First-principles data

compound & symmetry & case & functional & remark & result \\
\hline
AgNCO & P21/m & Br-on-C substitution, 1 out of 8 & r2SCAN+rVV10 & - & ΔE_sub 4.61 eV \\
Ir2I5Br & Cm & - & HSE06 & doubtful: it includes the strain energy of another functional's geometry & formation energy per atom -0.42 eV/atom \\